Compound & Symmetry & Functional & Remark & Result \\
\hline
tetragonal Ta$_2$AlO$_6$ & P4$_2$/mnm & MACE-MPA-0 (machine-learned potential) & without LO-TO splitting & highest phonon wavenumber at q = 0 (without LO–TO splitting) 723 1/cm \\
trigonal WTiSi$_2$C$_4$ & P3m1 & DFT-r2SCAN & - & E$_{form}$ -0.06 eV per atom \\
triclinic Li$_2$Sn$_3$PbCl$_{10}$ & P1 & DFT-PBEsol & doubtful & direction-averaged hole mass m$_h$ (harmonic mean) 1.124 m₀ \\
trigonal Ni$_2$SbTe$_3$ & P-3m1 & DFT-r2SCAN & - & length of lattice vector a 7.721 Å; lattice constant c 5.302 Å \\